Computed values

Task: estimate the r2SCAN+rVV10 result for Al3Sc(111) on LiCl(001) (rock salt structure) (remark: this method failed a lab check: a work of adhesion's change between two substrates).
Answer: W$_{sep}$ 0.27 J m⁻², work of adhesion (capped at twice the metal surface energy) 0.27 J m⁻² and θ$_c$ 145 deg

Task: estimate the r2SCAN+rVV10 result for body-centered cubic Mo(111)/cubic Ca(111).
Answer: W$_{sep}$ 2.27 J m⁻², shortest interfacial contact distance 2.85 Å and Φ(Mo) − Φ(Ca) 0.87 eV

Task: estimate the r2SCAN+rVV10 result for tetragonal MgH$_2$(100)/orthorhombic MgB$_7$(011).
Answer: W$_{sep}$ 2.05 J m⁻², shortest interfacial contact distance 1.23 Å and interface dipole potential -0.89 eV

Q: What does r2SCAN+rVV10 give for F-43m ZnSe(110) on I4/mmm La2O2Te(101)?
A: The W$_{sep}$ is 0.32 J m⁻², the shortest interfacial contact distance is 3.14 Å and the interface dipole potential is 0.85 eV.

Q: What does r2SCAN+rVV10 give for Sn(100)/Sc-terminated ScB$_2$(11$\bar{2}$1) (aluminium diboride type)?
A: The W$_{sep}$ is 1.80 J m⁻², the work of adhesion (capped at twice the metal surface energy) is 1.19 J m⁻², the θ$_c$ is 0 deg and the separation between the metal and substrate slabs is 2.02 Å.

Q: What does r2SCAN+rVV10 give for trigonal Ta$_2$C(0001)/hexagonal SrP(10$\bar{1}$0) (remark: this method failed a lab check: work of separation)?
A: The W$_{sep}$ is 2.65 J m⁻².

Q: What does r2SCAN+rVV10 give for P6322 Ni3N(0001) on F-43m BP(110) (remark: this method failed a lab check: work of separation)?
A: The W$_{sep}$ is 3.40 J m⁻².

Q: What does r2SCAN+rVV10 give for cubic ScPt$_3$(110)/orthorhombic Pb$_3$O$_4$(100) (remark: this method failed a lab check: work of separation)?
A: The W$_{sep}$ is 2.14 J m⁻².